Relaxed structures from a DFT study of C on Si's site near the interface of SiO2 on 4H-SiC(11-20)

They can include metastable forms and reference structures, such as a clean host or a free molecule. Learned potentials proposed many of the starting structures, and made any amorphous part.

A periodic cell (C81H4O57Si105, charge +1, net moment 1 μB), relaxed in r2SCAN:
247
Lattice="10.6618 0 0 0 10.0772 0 0.455 0.5969 26.1351" pbc="T T T"
C 8.094 2.118 0.525
Si 2.796 0.162 0.618
C 2.816 2.084 0.587
C 6.408 9.524 0.615
Si 8.11 0.217 0.712
Si 4.562 5.194 0.722
C 4.541 7.083 0.661
C 10.039 7.226 0.742
Si 6.333 7.628 0.662
Si 1.011 2.639 0.767
Si 6.321 2.729 0.772
C 0.923 4.535 0.783
C 6.327 4.6 0.824
Si 9.911 5.357 0.785
C 1.076 9.519 0.755
Si 1.164 7.673 0.887
Si 9.011 2.734 2.136
Si 0.116 0.176 2.224
Si 5.438 0.155 2.163
Si 3.688 2.674 2.186
C 3.676 4.558 2.247
C 7.259 7.113 2.226
Si 3.709 7.718 2.249
Si 9.036 7.776 2.233
C 3.664 9.622 2.197
C 9.004 9.663 2.231
C 5.453 2.043 2.265
C 0.111 2.06 2.264
C 9.017 4.624 2.273
Si 1.902 5.168 2.29
Si 7.239 5.228 2.314
C 1.972 7.038 2.374
Si 2.792 0.172 3.748
C 2.786 2.064 3.746
C 8.125 2.092 3.725
C 6.347 9.62 3.731
Si 8.118 0.199 3.759
Si 1.004 2.685 3.795
Si 6.342 2.687 3.789
C 1.008 4.566 3.826
C 6.34 4.577 3.831
Si 4.568 5.205 3.787
Si 9.9 5.218 3.807
C 4.601 7.104 3.779
C 9.905 7.119 3.787
Si 1.026 7.724 3.824
Si 6.369 7.736 3.767
C 1.018 9.613 3.767
Si 0.124 0.172 5.309
Si 5.454 0.172 5.289
C 0.12 2.063 5.331
C 5.455 2.065 5.328
Si 3.676 2.688 5.296
Si 9.008 2.697 5.293
C 3.681 4.578 5.331
C 9.01 4.583 5.34
Si 1.907 5.208 5.342
C 7.243 7.109 5.318
Si 3.691 7.728 5.31
Si 9.014 7.737 5.317
C 3.679 9.617 5.297
C 9.004 9.628 5.303
Si 7.234 5.213 5.355
C 1.913 7.103 5.352
Si 2.791 0.172 6.839
Si 8.117 0.175 6.84
C 2.789 2.067 6.843
C 8.114 2.068 6.842
C 4.575 7.104 6.85
Si 6.349 7.732 6.847
C 6.341 9.621 6.842
Si 1.011 2.69 6.864
Si 6.34 2.691 6.867
C 1.021 4.577 6.885
C 6.343 4.579 6.91
Si 4.57 5.211 6.868
Si 9.906 5.213 6.863
C 9.906 7.108 6.857
Si 1.021 7.73 6.87
C 1.013 9.619 6.855
C 5.457 2.08 8.424
C 10.773 2.066 8.407
Si 3.673 2.69 8.383
Si 9.001 2.688 8.382
C 3.7 4.578 8.422
C 9.011 4.574 8.392
Si 1.904 5.212 8.421
Si 7.253 5.218 8.439
C 1.91 7.107 8.406
C 7.246 7.104 8.38
Si 3.686 7.728 8.379
Si 9.016 7.734 8.384
C 3.676 9.618 8.386
C 9.004 9.62 8.382
Si 5.457 10.243 8.394
Si 10.778 10.251 8.389
C 2.761 2.061 9.906
C 8.104 2.052 9.927
Si 0.984 2.694 9.949
Si 9.855 5.218 9.928
C 4.578 7.099 9.907
C 9.911 7.104 9.916
Si 1.017 7.732 9.932
Si 6.364 7.675 9.925
C 0.994 9.626 9.938
C 6.344 9.582 9.935
Si 2.773 10.245 9.918
Si 8.108 10.232 9.92
Si 6.354 2.72 9.963
C 0.982 4.579 9.962
Si 4.609 5.215 9.96
C 6.449 4.642 10.097
Si 3.648 2.682 11.42
C 8.823 4.64 11.446
C 7.253 5.199 11.437
C 7.272 6.898 11.437
Si 3.69 7.717 11.426
C 5.424 2.054 11.481
C 10.723 2.098 11.517
Si 8.943 2.723 11.455
C 3.675 4.561 11.457
Si 1.907 5.214 11.47
C 1.917 7.106 11.461
Si 9.023 7.679 11.456
C 3.664 9.605 11.458
C 8.976 9.584 11.456
Si 5.435 10.234 11.452
Si 10.748 10.253 11.475
C 6.462 4.638 12.825
C 2.714 2.034 12.904
Si 4.625 5.17 12.948
Si 9.892 5.238 12.949
C 4.636 7.04 12.897
Si 6.39 7.675 12.933
C 8.058 2.031 13.004
Si 6.338 2.732 12.963
C 1.041 4.623 13.027
C 9.944 7.113 13.006
Si 1.061 7.747 13.007
C 0.982 9.624 13.009
C 6.309 9.586 12.968
Si 2.75 10.233 12.985
Si 8.075 10.207 12.987
Si 0.985 2.732 13.057
Si 3.536 2.612 14.41
Si 8.958 2.728 14.448
Si 7.308 5.299 14.408
Si 3.862 7.671 14.404
C 3.736 4.497 14.549
C 9.035 4.604 14.47
C 7.261 7.149 14.498
C 2.074 7.218 14.528
Si 9.019 7.7 14.532
C 3.71 9.534 14.489
C 8.979 9.556 14.476
Si 10.69 10.217 14.518
C 5.358 2.036 14.573
C 10.706 2.035 14.589
Si 1.975 5.334 14.572
Si 5.479 10.189 14.561
H 8.492 9.935 15.382
H 2.873 2.095 15.622
O 6.426 4.921 15.729
O 4.76 7.245 15.735
O 0.963 5.052 15.81
O 9.705 6.921 15.849
O 6.202 9.446 15.832
O 3.066 9.482 15.803
O 5.452 2.651 15.85
Si 10.013 5.31 15.911
O 0.565 9.474 15.868
O 8.435 2.341 15.968
O 0.322 2.43 15.99
Si 4.964 4.285 15.962
Si 6.302 7.796 15.979
Si 1.78 8.409 15.973
Si 9.67 2.801 16.953
O 9.597 4.424 17.213
O 1.66 7.599 17.348
O 4.383 4.601 17.409
O 6.946 7.444 17.424
O 9.669 2.058 18.346
Si 7.166 8.088 18.921
Si 4.552 4.283 18.988
Si 1.72 7.79 18.956
O 8.603 8.848 18.965
O 5.855 9.017 19.122
O 3.29 8.064 19.216
O 3.938 2.844 19.283
O 6.119 4.293 19.349
O 0.614 8.91 19.343
O 3.778 10.455 19.611
O 1.398 6.463 19.832
Si 9.311 2.101 19.923
O 3.766 5.365 19.864
Si 4.416 9.021 19.855
Si 9.821 9.192 20.003
Si 3.295 1.74 20.248
O 7.759 2.437 20.16
O 7.196 7.053 20.151
O 1.695 1.936 20.256
O 9.673 0.645 20.466
O 10.174 3.196 20.731
Si 6.87 3.68 20.653
Si 2.476 5.696 20.783
Si 0.998 2.956 21.303
O 7.736 4.846 21.338
O 1.787 4.364 21.361
O 9.713 8.384 21.388
O 4.604 8.635 21.41
Si 7.173 6.331 21.602
O 5.788 3.238 21.743
O 3.703 1.786 21.807
O 3.017 6.601 22.017
O 5.654 6.341 22.171
Si 4.409 7.357 22.386
Si 4.989 2.205 22.672
O 8.106 6.987 22.746
O 1.009 2.3 22.792
Si 8.98 8.343 22.822
O 5.89 0.92 22.987
O 7.983 9.571 23.133
Si 7.183 0.657 23.921
O 8.068 2.022 23.931
O 4.403 7.888 23.909
O 4.531 2.904 24.042
O 10.031 3.772 24.05
O 10.128 8.276 23.969
Si 0.85 3.133 24.165
O 2.215 4.024 24.344
O 7.579 4.559 24.442
Si 8.634 3.302 24.745
Si 3.631 3.671 25.123
Si 3.954 8.35 25.378
Si 10.294 8.979 25.405
O 6.467 10.47 25.383
O 4.309 5.099 25.538
Si 7.758 5.794 25.509
O 7.441 7.419 25.47
O 0.961 9.956 25.531
O 3.864 9.99 25.482
O 9.143 10.115 25.529
O 0.751 2.453 25.639
H 6.003 2.88 25.748
O 9.368 5.65 25.686
O 2.466 7.743 25.707
H 1.905 5.531 26.047

A periodic cell (C81H4O57Si105, charge -1, net moment 1 μB), relaxed in r2SCAN:
247
Lattice="10.6618 0 0 0 10.0772 0 0.455 0.5969 26.1351" pbc="T T T"
C 8.096 2.112 0.524
Si 2.796 0.153 0.627
C 2.818 2.078 0.59
C 6.406 9.522 0.612
Si 8.11 0.208 0.716
Si 4.564 5.188 0.731
C 4.541 7.074 0.66
C 10.04 7.221 0.739
Si 6.33 7.627 0.67
C 1.077 9.512 0.75
Si 1.015 2.634 0.779
Si 6.321 2.721 0.781
C 0.926 4.53 0.783
C 6.329 4.593 0.828
Si 9.913 5.351 0.793
Si 1.166 7.668 0.891
Si 9.016 2.728 2.145
Si 5.438 0.139 2.164
Si 0.123 0.17 2.225
Si 3.69 2.667 2.197
C 3.677 4.551 2.248
C 7.261 7.106 2.221
Si 9.036 7.771 2.238
C 3.665 9.615 2.195
C 9.006 9.658 2.228
C 5.455 2.034 2.268
C 0.114 2.054 2.265
C 9.021 4.618 2.273
Si 1.903 5.162 2.298
Si 7.243 5.225 2.323
Si 3.715 7.716 2.258
C 1.973 7.032 2.373
Si 2.791 0.165 3.748
C 2.788 2.058 3.749
C 8.128 2.087 3.724
C 6.348 9.617 3.728
Si 8.117 0.194 3.768
Si 1.007 2.678 3.802
Si 6.345 2.681 3.797
C 1.009 4.56 3.826
C 6.345 4.572 3.831
Si 4.572 5.201 3.794
Si 9.902 5.213 3.814
C 4.601 7.098 3.78
C 9.904 7.112 3.783
Si 1.025 7.721 3.831
Si 6.367 7.735 3.764
C 1.019 9.608 3.761
Si 0.126 0.158 5.311
Si 5.461 0.17 5.296
C 0.123 2.054 5.332
C 5.458 2.062 5.329
Si 3.681 2.683 5.303
Si 9.01 2.691 5.3
C 3.686 4.572 5.329
C 9.013 4.578 5.339
Si 1.911 5.204 5.348
C 1.915 7.096 5.349
C 7.242 7.106 5.313
Si 3.69 7.725 5.313
Si 9.017 7.736 5.321
C 3.682 9.614 5.296
C 9.007 9.623 5.301
Si 7.236 5.21 5.362
Si 2.796 0.168 6.846
Si 8.117 0.168 6.838
C 2.792 2.063 6.844
C 8.117 2.062 6.842
C 4.575 7.1 6.845
C 6.342 9.617 6.839
Si 1.014 2.684 6.87
Si 6.342 2.685 6.874
C 1.026 4.573 6.882
C 6.346 4.574 6.911
Si 4.573 5.207 6.871
Si 9.909 5.208 6.867
C 9.906 7.103 6.855
Si 1.019 7.729 6.866
Si 6.351 7.731 6.851
C 1.016 9.615 6.853
C 5.461 2.074 8.425
C 10.776 2.063 8.407
Si 3.676 2.684 8.39
Si 9.003 2.682 8.386
C 3.702 4.573 8.42
C 9.016 4.569 8.388
Si 1.906 5.208 8.423
Si 7.255 5.215 8.446
C 1.91 7.103 8.401
C 7.246 7.1 8.377
Si 3.688 7.728 8.381
Si 9.014 7.732 8.383
C 3.679 9.615 8.385
C 9.006 9.617 8.382
Si 5.458 10.234 8.394
Si 10.782 10.249 8.393
C 8.107 2.05 9.926
C 2.766 2.055 9.909
Si 9.855 5.214 9.928
C 4.579 7.093 9.903
C 9.912 7.101 9.912
Si 1.02 7.73 9.93
Si 6.363 7.675 9.92
C 0.997 9.621 9.935
C 6.345 9.581 9.935
Si 2.776 10.237 9.916
Si 8.112 10.23 9.921
Si 0.989 2.687 9.954
Si 6.354 2.713 9.974
C 0.984 4.574 9.96
Si 4.612 5.209 9.962
C 6.454 4.638 10.095
Si 3.654 2.674 11.43
C 8.828 4.637 11.443
C 7.25 5.195 11.442
C 7.27 6.899 11.432
Si 3.689 7.716 11.421
C 5.431 2.055 11.485
C 10.727 2.093 11.513
Si 8.947 2.715 11.459
C 3.677 4.556 11.454
Si 1.91 5.209 11.47
C 1.917 7.101 11.458
Si 9.02 7.679 11.452
C 3.666 9.602 11.459
C 8.976 9.581 11.455
Si 5.436 10.238 11.457
Si 10.747 10.249 11.468
C 6.467 4.639 12.82
C 2.71 2.031 12.904
Si 4.625 5.165 12.947
Si 9.892 5.231 12.943
C 4.638 7.034 12.889
Si 6.389 7.682 12.925
C 8.069 2.03 12.993
Si 6.34 2.721 12.997
C 1.041 4.617 13.025
C 9.943 7.107 13.001
Si 1.059 7.743 13
C 0.982 9.619 13.005
C 6.31 9.587 12.969
Si 2.753 10.23 12.987
Si 8.073 10.205 12.982
Si 0.992 2.722 13.055
Si 3.559 2.59 14.411
Si 8.957 2.721 14.435
Si 7.3 5.301 14.401
Si 3.853 7.677 14.387
C 5.354 2.051 14.533
C 3.733 4.492 14.546
C 9.032 4.6 14.466
C 2.068 7.205 14.522
C 7.262 7.152 14.492
Si 9.015 7.701 14.519
C 3.715 9.522 14.478
C 8.982 9.555 14.473
Si 5.45 10.213 14.548
Si 10.689 10.213 14.51
C 10.703 2.03 14.588
Si 1.98 5.324 14.565
H 8.491 9.932 15.377
H 2.862 2.09 15.611
O 6.42 4.94 15.726
O 4.757 7.251 15.725
O 0.96 5.044 15.806
O 9.7 6.919 15.845
O 3.066 9.461 15.817
O 6.194 9.461 15.821
O 5.416 2.657 15.885
Si 10.012 5.308 15.895
O 0.562 9.465 15.865
O 8.431 2.343 15.964
O 0.322 2.421 16
Si 4.971 4.262 15.95
Si 6.291 7.813 15.951
Si 1.781 8.4 15.952
Si 9.666 2.807 16.938
O 9.598 4.428 17.21
O 1.651 7.595 17.341
O 4.392 4.628 17.405
O 6.932 7.469 17.415
O 9.653 2.074 18.345
Si 1.721 7.79 18.937
Si 7.16 8.103 18.901
Si 4.558 4.289 18.967
O 8.601 8.86 18.966
O 5.856 9.039 19.138
O 3.293 8.057 19.215
O 3.957 2.843 19.278
O 0.619 8.912 19.344
O 6.122 4.299 19.353
O 3.751 10.452 19.609
O 1.4 6.467 19.826
Si 9.309 2.11 19.918
O 3.767 5.353 19.868
Si 4.408 9.026 19.85
Si 9.825 9.2 19.996
O 7.193 7.063 20.133
Si 3.3 1.75 20.24
O 7.759 2.439 20.181
O 1.702 1.957 20.254
O 9.682 0.654 20.459
O 10.173 3.201 20.733
Si 6.868 3.689 20.656
Si 2.478 5.701 20.775
Si 0.997 2.966 21.306
O 7.737 4.86 21.332
O 1.778 4.379 21.366
O 9.722 8.394 21.384
O 4.591 8.647 21.41
Si 7.171 6.346 21.585
O 3.715 1.788 21.798
O 5.788 3.258 21.753
O 3.016 6.607 22.011
O 5.651 6.356 22.155
Si 4.405 7.367 22.385
Si 4.994 2.211 22.673
O 8.102 7.004 22.727
O 1.014 2.305 22.791
Si 8.984 8.353 22.817
O 5.906 0.93 22.973
O 7.992 9.586 23.114
Si 7.195 0.666 23.92
O 8.078 2.032 23.922
O 4.399 7.888 23.908
O 4.527 2.896 24.043
O 10.124 8.275 23.965
O 10.038 3.772 24.051
Si 0.856 3.134 24.173
O 2.224 4.021 24.34
O 7.587 4.562 24.441
Si 8.64 3.304 24.758
Si 3.635 3.663 25.136
Si 3.955 8.345 25.387
Si 10.293 8.975 25.41
O 6.474 10.471 25.369
O 4.316 5.092 25.537
Si 7.759 5.79 25.521
O 7.438 7.412 25.468
O 0.96 9.948 25.518
O 3.865 9.984 25.48
O 9.138 10.111 25.522
O 0.758 2.451 25.64
H 6.007 2.884 25.749
O 9.37 5.644 25.688
O 2.465 7.737 25.703
H 1.909 5.527 26.051

A periodic cell (C81H4O57Si105, charge -2), relaxed in r2SCAN:
247
Lattice="10.6618 0 0 0 10.0772 0 0.455 0.5969 26.1351" pbc="T T T"
C 8.096 2.111 0.521
Si 2.796 0.15 0.63
C 2.82 2.076 0.591
C 6.399 9.525 0.605
Si 8.108 0.204 0.716
Si 4.564 5.186 0.735
C 4.536 7.069 0.659
C 10.036 7.22 0.738
Si 6.323 7.631 0.674
C 1.075 9.511 0.742
Si 1.019 2.634 0.786
Si 6.32 2.718 0.785
C 0.926 4.529 0.78
C 6.329 4.59 0.829
Si 9.913 5.35 0.796
Si 1.164 7.666 0.892
Si 9.019 2.726 2.147
Si 5.436 0.129 2.159
Si 0.127 0.169 2.222
Si 3.691 2.664 2.202
C 3.676 4.548 2.248
C 7.258 7.105 2.218
Si 9.031 7.77 2.24
C 3.664 9.611 2.191
C 9.006 9.657 2.224
C 5.457 2.029 2.268
C 0.117 2.051 2.265
C 9.022 4.616 2.272
Si 1.901 5.161 2.3
Si 7.244 5.225 2.326
Si 3.717 7.718 2.261
C 1.968 7.03 2.372
Si 2.791 0.161 3.744
C 8.132 2.086 3.724
C 6.346 9.618 3.728
Si 8.115 0.193 3.772
C 2.791 2.055 3.751
Si 1.01 2.676 3.804
Si 6.348 2.68 3.797
C 1.008 4.557 3.826
C 6.347 4.572 3.829
Si 4.573 5.201 3.795
Si 9.901 5.213 3.815
C 4.596 7.096 3.781
C 9.898 7.111 3.781
Si 1.021 7.722 3.834
Si 6.361 7.739 3.759
C 1.018 9.607 3.757
Si 0.127 0.152 5.31
Si 5.464 0.172 5.3
C 0.126 2.051 5.333
C 5.462 2.063 5.33
Si 3.685 2.681 5.305
Si 9.013 2.69 5.303
C 3.688 4.57 5.328
C 9.013 4.577 5.34
Si 1.913 5.204 5.349
C 1.911 7.094 5.348
C 7.235 7.107 5.311
Si 3.685 7.726 5.312
Si 9.012 7.738 5.322
C 3.682 9.614 5.296
C 9.008 9.622 5.3
Si 7.235 5.211 5.361
Si 2.799 0.167 6.848
Si 8.116 0.163 6.836
C 2.795 2.062 6.846
C 8.118 2.059 6.843
C 4.571 7.101 6.844
C 6.343 9.617 6.84
Si 1.016 2.683 6.871
Si 6.344 2.684 6.875
C 1.03 4.572 6.881
C 6.346 4.573 6.911
Si 4.573 5.209 6.871
Si 9.911 5.207 6.866
C 9.901 7.102 6.855
Si 1.015 7.729 6.862
Si 6.349 7.733 6.851
C 1.017 9.614 6.853
C 5.463 2.072 8.427
C 10.779 2.062 8.408
Si 3.679 2.683 8.393
Si 9.005 2.682 8.386
C 3.703 4.572 8.421
C 9.019 4.569 8.387
Si 1.908 5.208 8.421
Si 7.258 5.216 8.447
C 1.905 7.102 8.4
C 7.242 7.1 8.377
Si 3.685 7.73 8.382
Si 9.009 7.733 8.381
C 3.68 9.615 8.386
C 9.007 9.618 8.384
Si 5.458 10.231 8.393
Si 10.783 10.25 8.397
C 8.108 2.05 9.927
C 2.768 2.052 9.912
Si 9.855 5.215 9.925
C 4.576 7.092 9.903
C 9.909 7.101 9.911
Si 1.021 7.731 9.929
Si 6.361 7.677 9.917
C 1 9.62 9.935
C 6.344 9.582 9.939
Si 2.778 10.232 9.917
Si 8.115 10.231 9.923
Si 0.991 2.686 9.953
Si 6.355 2.714 9.974
C 0.985 4.573 9.961
Si 4.615 5.208 9.961
C 6.459 4.639 10.095
Si 3.657 2.674 11.429
C 8.83 4.637 11.443
C 7.252 5.196 11.438
C 7.268 6.897 11.429
Si 3.686 7.718 11.417
C 5.433 2.056 11.488
C 10.729 2.092 11.515
Si 8.949 2.714 11.46
C 3.678 4.557 11.454
Si 1.912 5.21 11.47
C 1.914 7.1 11.458
Si 9.017 7.682 11.451
C 3.667 9.601 11.465
C 8.978 9.581 11.457
Si 5.436 10.24 11.466
Si 10.747 10.248 11.463
C 6.467 4.637 12.821
C 2.712 2.031 12.906
Si 4.624 5.166 12.945
Si 9.893 5.23 12.941
C 4.639 7.035 12.888
Si 6.394 7.683 12.922
C 8.068 2.028 12.995
Si 6.338 2.718 12.999
C 1.042 4.616 13.026
C 9.941 7.106 13.001
Si 1.057 7.744 12.996
C 0.984 9.619 13.006
C 6.315 9.584 12.974
Si 2.758 10.231 12.991
Si 8.076 10.199 12.982
Si 0.993 2.722 13.055
Si 3.561 2.589 14.411
Si 8.957 2.72 14.432
Si 7.3 5.299 14.4
Si 3.853 7.679 14.383
C 5.353 2.046 14.533
C 3.734 4.492 14.546
C 9.033 4.601 14.468
C 7.262 7.149 14.493
C 2.068 7.205 14.521
Si 9.014 7.702 14.515
C 3.715 9.524 14.483
C 8.985 9.556 14.479
Si 5.45 10.214 14.545
Si 10.693 10.212 14.509
C 10.703 2.029 14.589
Si 1.981 5.324 14.559
H 8.496 9.933 15.383
H 2.861 2.1 15.614
O 6.422 4.941 15.731
O 4.756 7.246 15.723
O 0.962 5.047 15.806
O 9.699 6.92 15.846
O 3.074 9.449 15.834
O 6.191 9.458 15.825
O 5.417 2.658 15.892
Si 4.973 4.262 15.945
Si 10.014 5.31 15.89
Si 6.289 7.812 15.944
Si 1.783 8.398 15.948
O 0.568 9.468 15.869
O 8.432 2.347 15.968
O 0.323 2.42 16.005
Si 9.668 2.812 16.935
O 9.603 4.432 17.211
O 1.647 7.59 17.34
O 4.391 4.631 17.402
O 6.926 7.466 17.414
O 9.651 2.081 18.346
Si 1.718 7.788 18.931
Si 7.155 8.102 18.895
Si 4.557 4.288 18.96
O 8.597 8.859 18.966
O 5.854 9.041 19.14
O 3.29 8.055 19.215
O 3.959 2.841 19.276
O 6.121 4.298 19.35
O 0.618 8.911 19.342
O 3.745 10.451 19.609
O 1.398 6.466 19.823
Si 4.405 9.025 19.85
Si 9.307 2.111 19.917
O 3.764 5.348 19.866
Si 9.823 9.199 19.994
O 7.188 7.062 20.127
Si 3.3 1.751 20.24
O 7.757 2.441 20.185
O 1.702 1.96 20.256
O 9.68 0.653 20.456
O 10.171 3.2 20.737
Si 6.865 3.692 20.656
Si 2.476 5.7 20.772
Si 0.996 2.966 21.311
O 7.735 4.864 21.327
O 1.774 4.38 21.363
O 9.726 8.391 21.38
O 4.586 8.647 21.41
Si 7.166 6.349 21.581
O 5.78 3.268 21.749
O 3.719 1.788 21.796
O 3.013 6.607 22.006
O 5.646 6.357 22.148
Si 4.401 7.368 22.388
Si 4.997 2.214 22.674
O 8.097 7.011 22.718
O 1.015 2.305 22.793
Si 8.985 8.356 22.815
O 5.92 0.939 22.956
O 7.999 9.596 23.096
Si 7.205 0.674 23.914
O 8.088 2.04 23.911
O 4.394 7.885 23.907
O 4.528 2.895 24.042
O 10.043 3.774 24.05
O 10.12 8.271 23.963
Si 0.86 3.136 24.178
O 2.231 4.017 24.334
O 7.591 4.565 24.438
Si 8.643 3.308 24.762
Si 3.638 3.66 25.143
Si 3.952 8.341 25.392
Si 10.289 8.973 25.412
O 6.479 10.477 25.353
O 4.319 5.091 25.534
Si 7.757 5.79 25.527
O 7.432 7.41 25.466
O 0.957 9.943 25.505
O 3.862 9.98 25.475
O 9.133 10.11 25.513
O 0.762 2.452 25.641
H 6.008 2.89 25.748
O 9.37 5.643 25.689
O 2.46 7.733 25.7
H 1.912 5.526 26.05

A periodic cell (C81H4O57Si105), relaxed in r2SCAN:
247
Lattice="10.6618 0 0 0 10.0772 0 0.455 0.5969 26.1351" pbc="T T T"
C 8.095 2.118 0.528
Si 2.796 0.159 0.624
C 2.817 2.082 0.59
C 6.41 9.523 0.619
Si 8.111 0.215 0.716
Si 4.564 5.192 0.728
C 4.543 7.081 0.662
C 10.041 7.225 0.743
Si 6.335 7.627 0.667
Si 1.012 2.637 0.772
Si 6.322 2.728 0.777
C 0.925 4.534 0.785
C 6.329 4.599 0.827
Si 9.913 5.356 0.791
C 1.077 9.517 0.758
Si 1.166 7.672 0.89
Si 9.013 2.733 2.142
Si 0.118 0.175 2.228
Si 5.44 0.154 2.168
Si 3.689 2.672 2.192
C 3.678 4.556 2.249
C 7.261 7.112 2.228
Si 9.038 7.775 2.237
C 3.666 9.62 2.2
C 9.005 9.662 2.232
C 5.454 2.042 2.267
C 0.112 2.059 2.266
C 9.019 4.624 2.276
Si 1.904 5.166 2.296
Si 7.241 5.227 2.321
Si 3.71 7.716 2.254
C 1.974 7.037 2.375
C 2.787 2.063 3.747
C 8.126 2.091 3.726
C 6.348 9.62 3.733
Si 2.793 0.171 3.753
Si 8.119 0.198 3.763
Si 1.005 2.684 3.8
Si 6.343 2.686 3.795
C 1.01 4.565 3.827
C 6.343 4.576 3.833
Si 4.571 5.203 3.794
Si 9.902 5.216 3.814
C 4.603 7.103 3.781
C 9.906 7.118 3.788
Si 1.028 7.722 3.828
Si 6.371 7.735 3.772
C 1.019 9.612 3.768
Si 0.125 0.171 5.314
Si 5.455 0.171 5.295
C 0.121 2.062 5.332
C 5.456 2.065 5.33
Si 3.678 2.687 5.302
Si 9.009 2.696 5.299
C 3.683 4.577 5.332
C 9.012 4.583 5.341
Si 1.908 5.206 5.349
C 7.244 7.108 5.319
Si 3.692 7.727 5.315
Si 9.015 7.736 5.322
C 3.68 9.616 5.298
C 9.005 9.627 5.304
Si 7.235 5.211 5.363
C 1.914 7.101 5.353
Si 2.792 0.171 6.844
Si 8.117 0.175 6.845
C 2.79 2.066 6.844
C 8.116 2.068 6.842
C 6.341 9.62 6.843
Si 1.011 2.688 6.871
Si 6.341 2.69 6.875
C 1.022 4.577 6.885
C 6.344 4.578 6.911
Si 4.571 5.208 6.875
Si 9.906 5.211 6.87
C 4.576 7.103 6.85
C 9.907 7.107 6.858
Si 1.021 7.729 6.875
Si 6.35 7.73 6.853
C 1.013 9.618 6.856
C 5.459 2.08 8.426
C 10.774 2.065 8.408
Si 3.674 2.688 8.391
Si 9 2.686 8.39
C 3.699 4.576 8.423
C 9.012 4.573 8.392
Si 1.903 5.209 8.428
Si 7.252 5.215 8.45
C 1.909 7.106 8.407
C 7.245 7.104 8.382
Si 3.686 7.726 8.384
Si 9.015 7.733 8.389
C 3.676 9.617 8.386
C 9.003 9.619 8.383
Si 5.457 10.243 8.399
Si 10.778 10.25 8.394
C 2.764 2.06 9.908
C 8.104 2.052 9.927
Si 9.852 5.215 9.935
C 4.577 7.097 9.907
C 9.909 7.103 9.917
Si 1.016 7.731 9.937
Si 6.363 7.675 9.931
C 0.993 9.624 9.938
C 6.341 9.583 9.936
Si 2.773 10.245 9.923
Si 8.107 10.233 9.924
Si 0.986 2.691 9.958
Si 6.351 2.715 9.978
C 0.981 4.577 9.963
Si 4.608 5.211 9.968
C 6.447 4.641 10.098
Si 3.651 2.677 11.435
C 8.824 4.639 11.447
C 7.245 5.196 11.449
C 7.268 6.902 11.439
Si 3.689 7.716 11.43
C 5.428 2.057 11.486
C 10.725 2.096 11.514
Si 8.945 2.718 11.463
C 3.674 4.559 11.459
Si 1.906 5.21 11.477
C 1.915 7.104 11.461
Si 9.019 7.679 11.459
C 3.662 9.604 11.458
C 8.973 9.583 11.457
Si 5.433 10.239 11.457
Si 10.745 10.253 11.478
C 6.465 4.642 12.822
C 2.708 2.033 12.905
C 4.633 7.036 12.895
Si 6.381 7.683 12.934
C 8.068 2.035 12.994
Si 6.34 2.726 13.001
C 1.036 4.619 13.028
Si 4.622 5.166 12.956
Si 9.888 5.234 12.95
C 9.94 7.11 13.005
Si 1.056 7.743 13.01
C 0.978 9.621 13.01
C 6.303 9.592 12.97
Si 2.745 10.232 12.989
Si 8.068 10.212 12.987
Si 0.989 2.724 13.06
Si 3.556 2.592 14.416
Si 8.955 2.724 14.442
Si 7.298 5.304 14.407
Si 3.849 7.678 14.396
C 5.352 2.056 14.537
C 9.028 4.603 14.47
C 2.064 7.206 14.527
C 7.258 7.156 14.496
Si 9.012 7.703 14.529
C 3.711 9.523 14.479
C 8.975 9.557 14.473
Si 10.684 10.216 14.518
C 10.701 2.034 14.59
C 3.729 4.493 14.55
Si 1.976 5.326 14.574
Si 5.447 10.216 14.557
H 8.483 9.934 15.377
H 2.857 2.084 15.612
O 6.416 4.94 15.727
O 4.754 7.255 15.73
O 0.955 5.045 15.811
O 9.697 6.92 15.849
O 3.056 9.47 15.809
O 6.191 9.464 15.823
O 5.411 2.657 15.885
Si 10.008 5.309 15.905
O 0.554 9.465 15.868
O 8.428 2.342 15.966
O 0.318 2.425 16
Si 4.968 4.264 15.961
Si 6.289 7.816 15.963
Si 1.776 8.402 15.961
Si 9.663 2.805 16.945
O 9.591 4.427 17.213
O 1.651 7.598 17.346
O 4.389 4.63 17.411
O 6.932 7.471 17.419
O 9.653 2.069 18.347
Si 1.721 7.789 18.946
Si 7.159 8.107 18.91
Si 4.556 4.286 18.975
O 8.601 8.863 18.968
O 5.853 9.041 19.137
O 3.295 8.047 19.217
O 3.972 2.83 19.273
O 0.619 8.912 19.349
O 6.12 4.307 19.36
O 3.734 10.444 19.612
O 1.395 6.466 19.832
Si 9.306 2.109 19.922
O 3.756 5.34 19.877
Si 4.406 9.024 19.852
Si 9.824 9.202 19.999
O 7.193 7.069 20.143
Si 3.298 1.749 20.237
O 1.703 1.972 20.249
O 7.756 2.44 20.178
O 9.681 0.655 20.465
O 10.168 3.203 20.736
Si 6.869 3.691 20.658
Si 2.471 5.701 20.784
Si 0.994 2.971 21.306
O 7.739 4.86 21.336
O 1.766 4.386 21.385
O 9.716 8.395 21.387
O 4.595 8.647 21.412
Si 7.172 6.345 21.591
O 3.713 1.79 21.796
O 5.795 3.254 21.76
O 3.017 6.609 22.016
O 5.653 6.355 22.164
Si 4.407 7.367 22.384
Si 4.991 2.21 22.672
O 8.103 7 22.739
O 1.011 2.303 22.791
Si 8.982 8.351 22.82
O 5.893 0.925 22.987
O 7.986 9.579 23.133
Si 7.184 0.662 23.925
O 8.069 2.027 23.934
O 4.403 7.891 23.91
O 4.525 2.898 24.045
O 10.126 8.279 23.969
O 10.034 3.772 24.053
Si 0.853 3.134 24.168
O 2.217 4.025 24.347
O 7.583 4.562 24.445
Si 8.637 3.304 24.752
Si 3.631 3.668 25.129
Si 3.957 8.35 25.382
Si 10.296 8.979 25.409
O 6.468 10.469 25.384
O 4.313 5.096 25.54
Si 7.761 5.794 25.515
O 7.443 7.418 25.473
O 0.962 9.954 25.531
O 3.865 9.989 25.485
O 9.143 10.115 25.53
O 0.754 2.452 25.64
O 9.371 5.649 25.689
O 2.467 7.742 25.708
H 6.005 2.884 25.75
H 1.907 5.529 26.051
